DFT results

A Ga atom (bonded to 5 O; 3.56 Å from the defect) at interstitial H (charge +1; as a hydroxyl; nearest metals Ga at 2.3 Å, Ga at 2.8 Å, Ga at 2.9 Å, Zn at 2.9 Å and Ga at 3.1 Å) in amorphous ternary oxide containing gallium and zinc in a mole ratio of 5 to 1 was studied in r2SCAN (remark: not checked against measurements; a learned potential made the glass; without the cell's charged background, about 0.2 eV higher per unit of positive charge; with the core hole its sign may differ), where its Ga 1s binding energy shift in the initial-state approximation, relative to the Ga mean in the pristine film equals -0.12 eV and its initial-state contribution to the Ga 1s binding energy shift, referenced to the same atom with no defect present equals -0.01 eV.
Within r2SCAN, a Ga atom (bonded to 4 O; 3.37 Å from the defect) at interstitial H (charge -1; as H on metal; nearest metals Ga at 1.5 Å, Ga at 2.8 Å, Ga at 3.0 Å, Ga at 3.3 Å and In at 3.4 Å) in amorphous In-Ga oxide (In:Ga = 1:2) (remark: not checked against measurements; a learned potential made the glass; usually not the lowest form at this charge; without the cell's charged background, about 0.2 eV higher per unit of positive charge; with the core hole its sign may differ) is found to have a Ga 1s binding energy shift in the initial-state approximation, relative to the Ga mean in the pristine film of 0.31 eV and an initial-state contribution to the Ga 1s binding energy shift, referenced to the same atom with no defect present of 0.01 eV.
Within r2SCAN, a Ga atom (bonded to 4 O; 3.92 Å from the defect) at an O vacancy with one H 2.5 Å away (charge -1; as H on metal; the missing O was bonded to 1 Ga and 2 Zn; the metals nearest to the vacant site are Ga at 1.6 Å, Zn at 1.7 Å, Zn at 2.2 Å, Ga at 2.9 Å and Ga at 3.3 Å) in amorphous ternary oxide containing gallium and zinc in a mole ratio of 1 to 1 (remark: not checked against measurements; a learned potential made the glass; metals trap two of the electrons; without the cell's charged background, about 0.2 eV higher per unit of positive charge; with the core hole its sign may differ) is found to have a Ga 1s binding energy shift in the initial-state approximation, relative to the Ga mean in the pristine film of -0.33 eV and an initial-state contribution to the Ga 1s binding energy shift, referenced to the same atom with no defect present of -0.12 eV.
Within r2SCAN, a Ga atom (bonded to 4 O; 3.02 Å from the defect) at an O vacancy holding two H (charge +2; as one H on metal and a hydroxyl; the missing O was bonded to 2 Ga and 1 Zn; nearest metals Ga at 1.9 Å, Ga at 2.2 Å, Zn at 2.6 Å, Ga at 3.0 Å and Ga at 3.6 Å) in amorphous mixed oxide of indium, gallium and zinc in the atomic proportions 1:4:1 (remark: not checked against measurements; a learned potential made the glass; without the cell's charged background, about 0.2 eV higher per unit of positive charge; with the core hole its sign may differ) is found to have a Ga 1s binding energy shift in the initial-state approximation, relative to the Ga mean in the pristine film of 0.25 eV and an initial-state contribution to the Ga 1s binding energy shift, referenced to the same atom with no defect present of 0.33 eV.